First-principles data

Compound & Symmetry & Functional & Magnetic moment [μB/atom] \\
\hline
GdEuAs & No. 139 & r²SCAN & 5.13 \\
CsH3F4 & No. 161 & r²SCAN & 0.00 \\
scheelite-type YPO4 & - & r²SCAN & 0.00 \\
VCrTe2I & No. 62 & r2SCAN+rVV10 & 1.20 \\
Pb3O4 & No. 12 & r2SCAN+rVV10 & 0.00 \\
Ta2Hf3N3 & No. 139 & r²SCAN & 0.00 \\
double perovskite OsScCa2O6 & - & r²SCAN & 0.00 \\
Bi4Cd3BaK & No. 36 & r2SCAN+rVV10 & 0.00 \\
Li4GeSe4 & No. 23 & HSEsol & 0.00 \\
Zn3PI2Br & No. 6 & HSEsol & 0.00 \\
Rb5AuBi2 & P63/mmc & r2SCAN+rVV10 & 0.00 \\
TlAlC2O6 & No. 148 & r²SCAN & 0.00 \\
CaTiF6 & Fm-3m & r2SCAN+U & 0.00 \\
NiKCsAs2 & No. 51 & r²SCAN & 0.00 \\
Mg9B2N8 & No. 194 & r2SCANh & 0.00 \\
NiF3 & No. 88 & r2SCAN+U & 0.25 \\